Computed values

| Crystal | Symmetry | Case | Functional | Remark | Result |
|---|---|---|---|---|---|
| monoclinic (P21/c) HfO2 | - | clamped to the polar phase's (001) plane at +2% biaxial strain, in its own lowest orientation | r2SCAN+rVV10 | not checked against measurements | calculated energy band gap 4.6 eV |
| amorphous phase of In-Ga-Zn-O with 1:3:2 cation stoichiometry | - | Ga atom (bonded to 5 O; 3.32 Å from the defect) at interstitial H (charge -1; as a hydroxyl; nearest metals Zn at 2.6 Å, Ga at 2.6 Å, Ga at 2.7 Å, In at 3.3 Å and In at 3.3 Å) | DFT (r2SCAN) | such values missed their lab check; a learned potential made the glass; metals trap two of the electrons, and in HSE06 such forms are almost never as stable as charge +1 | C_Q (e²qQ/h) of ⁷¹Ga 23.2 MHz; electric field gradient asymmetry parameter 0.82 |
| Ru-Al compound Ru2Al3 | I4/mmm, tetragonal | off-center F on the Ru site | r2SCAN + defect scattering theory | not checked against measurements | isotropic average of the dilute-limit defect resistivity per at.% 39.6 μΩ cm per at.%; residual resistivity increase per at.% of defects along [100], dilute limit 31.9 μΩ cm per at.%; specific residual resistivity along the c axis (dilute limit) 55.0 μΩ cm per at.% |
| monoclinic (P21/c) ZrO2 with Mg on 3.12% of the cation sites and compensating vacancies on 1.56% of the O sites | - | stress-free, one quasi-random Zr31MgO63 cell | HSE06 on r2SCAN+rVV10 geometries | not checked against measurements | calculated energy band gap (counting any defect levels) 5.1 eV |
| gaseous Ru(EtCp) | - | name: (ethylcyclopentadienyl)ruthenium | r2SCAN-D4//ωB97X-D3(BJ) | - | IE_v 5.56 eV |
| near-interface H_i at the GaN(0001)/Al2SiO5 interface | - | 5.1 Å into the GaN from interface 2, the N face, (000-1), of GaN against Al2SiO5, bonded to 1 Ga + 1 N at charge +1, bonded to 3 Ga at charge -1 | hybrid DFT (HSE06) | one site in one model | net spin magnetic moment in charge state 0 1 μ_B; IAO charge of the H atom, charge state 0 0.05 e; peak single-atom spin from Hirshfeld population analysis, on H, in the 0 charge state 0.35 μ_B |
| gaseous InMe(NEtMe) | - | name: (ethylmethylamido)(methyl)indium | r2SCAN-D4//ωB97X-D3(BJ) | not checked against measurements | IE_v 7.09 eV; adiabatic ionisation energy 5.96 eV; vertical electron affinity EA_v 0.98 eV; AEA 1.51 eV; vertical detachment energy of the anion 1.75 eV |
| rutile GeO2 | P42/mnm, tetragonal | N_O, charge +2, spin 1/2, about C1 symmetry, nucleus: Ge with 5 O at 1.83 to 1.91 Å and 1 N at 2.04 Å, 2.04 Å from the atom with the most spin | PBEsol on HSE06 geometries | this charge is never the stable one; the isotropic part lacks core polarization | isotropic ⁷³Ge hyperfine constant 7.39 MHz; uniaxial part (A∥ − A_iso)/2 of the Ge-73 hyperfine tensor 0.16 MHz |